DFT results

Ta3Mo4 (R-3m), (0001) surface, 19.5 Å film | vdW-DF-cx | density of states within about 0.2 eV of the Fermi level 0.741 states/eV per atom
hexagonal ordered Hf2CSi0.5Ge0.5 (P-6m2, hexagonal), (11-20) surface, 6.5 Å film | DFT (PBEsol) (remark: doubtful: the cell's symmetry or starting geometry may have kept it from a lower structure) | density of states within about 0.2 eV of the Fermi level 0.597 states/eV per atom
rhombohedral nickel selenide NiSe (R-3m, rhombohedral), freestanding sheet, 2 layers | rVV10 | density of states within about 0.2 eV of the Fermi level 0.871 states/eV per atom
monoclinic nickel vanadium selenide NiV2Se6 (C2/m, monoclinic) | HSE06+D3(BJ) | density of states within about 0.2 eV of the Fermi level 0.173 states/eV per atom
monoclinic scandium zirconium cobalt silicide ScZrCoSi2 (C2/m, monoclinic), (010) surface, 7.7 Å film | DFT (PBEsol) | density of states within about 0.2 eV of the Fermi level 0.921 states/eV per atom
cubic intermetallic RuPtZnAl (F-43m, cubic), (110) surface, 12.7 Å film | r2SCAN+SOC (remark: doubtful) | density of states within about 0.2 eV of the Fermi level 0.477 states/eV per atom
rhombohedral intermetallic Co3Al4 (R-3m, rhombohedral), (10-11) surface, 6.8 Å film | r2SCAN+rVV10 | density of states within about 0.2 eV of the Fermi level 0.438 states/eV per atom | spin polarisation near the Fermi level -42.55 % | largest spin moment on one atom 1.402 μB
MgPtSn (P-62m), (10-10) surface, 10.7 Å film | MS-PBEl | density of states within about 0.2 eV of the Fermi level 0.392 states/eV per atom
rhombohedral lanthanum ruthenium silicide La2RuSi (R3m, rhombohedral), (11-20) surface, 8.4 Å film | r2SCAN+SOC | density of states within about 0.2 eV of the Fermi level 1.051 states/eV per atom
Nb2Sn (I4/mmm), (001) surface, 9.1 Å film | HISS | density of states within about 0.2 eV of the Fermi level 0.696 states/eV per atom
orthorhombic intermetallic NbW4Mo (Amm2, orthorhombic), (010) surface, 4.7 Å film | r2SCAN meta-GGA | density of states within about 0.2 eV of the Fermi level 0.642 states/eV per atom
tetragonal scandium cobalt carbide ScCoC2 (P4/nmm, tetragonal), (100) surface, 15.0 Å film | r2SCAN meta-GGA | density of states within about 0.2 eV of the Fermi level 0.219 states/eV per atom
orthorhombic intermetallic FeZn2 (Cmcm, orthorhombic), (001) surface, 8.4 Å film | r2SCAN+rVV10 | density of states within about 0.2 eV of the Fermi level 0.524 states/eV per atom | spin polarisation near the Fermi level -44.74 % | largest spin moment on one atom 3.020 μB
tetragonal intermetallic MgCu2Zn4 (I4/mmm, tetragonal) | PBEsol+D3(BJ) | density of states within about 0.2 eV of the Fermi level 0.306 states/eV per atom
tetragonal yttrium manganese vanadium silicide YMnVSi2 (I-4m2, tetragonal) | DFT (PBEsol) (remark: doubtful) | density of states within about 0.2 eV of the Fermi level 0.652 states/eV per atom | spin polarisation near the Fermi level 14.35 % | shear modulus (Hill average) 40.85 GPa | Young's modulus (Hill average) 111.1 GPa | elastic constant C11 147.6 GPa | elastic constant C12 127.8 GPa
ZnAl (P4/nmm), (100) surface, 9.8 Å film | DFT (PBEsol) (remark: doubtful) | density of states within about 0.2 eV of the Fermi level 0.300 states/eV per atom
Sc4RhNi2 (R-3m), (0001) surface, 21.6 Å film | DFT (PBEsol) | density of states within about 0.2 eV of the Fermi level 0.603 states/eV per atom
tetragonal intermetallic FePt2Au (P4/mmm, tetragonal) | DFT (PBEsol) | density of states within about 0.2 eV of the Fermi level 0.673 states/eV per atom | mean Fermi velocity 5.263 10⁵ m/s | spin polarisation near the Fermi level -35.40 % | shear modulus (Hill average) 65.34 GPa | Young's modulus (Hill average) 178.7 GPa | elastic constant C11 349.3 GPa
tetragonal nickel tin selenide Ni6SnSe2 (I4mm, tetragonal), (100) surface, 3.6 Å film | r2SCAN meta-GGA | density of states within about 0.2 eV of the Fermi level 1.122 states/eV per atom
cubic intermetallic CoFe (Pm-3m, cubic), (110) surface, 7.9 Å film | HSE06 hybrid DFT | density of states within about 0.2 eV of the Fermi level 0.241 states/eV per atom | spin polarisation near the Fermi level 24.27 % | largest spin moment on one atom 3.362 μB
monoclinic hafnium niobium titanium carbide Hf2Nb3TiC6 (C2/m, monoclinic), (100) surface, 14.3 Å film | DFT (PBEsol) (remark: doubtful) | density of states within about 0.2 eV of the Fermi level 0.369 states/eV per atom
ScTi2Ga4 (I4/mmm) | HSE06 hybrid DFT | density of states within about 0.2 eV of the Fermi level 0.496 states/eV per atom
Ag6Al (R-3), (11-20) surface, 7.6 Å film | DFT (PBEsol) | density of states within about 0.2 eV of the Fermi level 0.381 states/eV per atom
monoclinic intermetallic Ag2Cu3In (Cm, monoclinic), (010) surface, 7.6 Å film | DFT (PBEsol) (remark: doubtful) | density of states within about 0.2 eV of the Fermi level 0.381 states/eV per atom
hexagonal intermetallic LaScCu4 (P6/mmm, hexagonal), (10-10) surface, 11.0 Å film | r2SCAN+rVV10 | density of states within about 0.2 eV of the Fermi level 0.701 states/eV per atom
intermetallic AuSn, (110)-oriented slab, about 15 Å thick, with Ag for the outermost Au | DFT (PBEsol) | density of states within about 0.2 eV of the Fermi level 0.451 states/eV per atom
monoclinic intermetallic BaZnIn (C2/m, monoclinic) | DFT-LDA | density of states within about 0.2 eV of the Fermi level 0.760 states/eV per atom
monoclinic intermetallic IrCo2Cu2Al5 (C2/m, monoclinic) | DFT (PBEsol) | density of states within about 0.2 eV of the Fermi level 0.461 states/eV per atom | shear modulus (Hill average) 80.34 GPa | Young's modulus (Hill average) 206.5 GPa | Poisson's ratio (Hill average) 0.285 | longitudinal speed of sound in a polycrystal 6.130 km/s | transverse speed of sound in a polycrystal 3.361 km/s
Ca5Mg (P-6m2), (11-20) surface, 3.8 Å film | AM05 | density of states within about 0.2 eV of the Fermi level 1.180 states/eV per atom
hexagonal Ir (P63/mmc, hexagonal), (0001) surface, 11.1 Å film | optPBE-vdW | density of states within about 0.2 eV of the Fermi level 1.239 states/eV per atom
hexagonal calcium vanadium boride CaVB4 (P6/mmm, hexagonal) | HSE06 hybrid DFT | density of states within about 0.2 eV of the Fermi level 0.317 states/eV per atom
trigonal AlIn2NAs2 (P3m1, trigonal) | HSE06 hybrid DFT | density of states within about 0.2 eV of the Fermi level 0.075 states/eV per atom